{"compound": "Sc3PdO", "space_group": "Cmcm", "method": "r²SCAN", "interband ε2 (0.5 eV)": 64, "interband ε2 (0.75 eV)": 28, "interband ε2 (1 eV)": 25, "interband ε2 (1.25 eV)": 26, "interband ε2 (1.5 eV)": 21, "interband ε2 (2 eV)": 13}
{"compound": "Ba2MgAg6Zn", "space_group": "C2/m", "method": "r²SCAN", "states at the Fermi level [per eV per atom]": 0.50}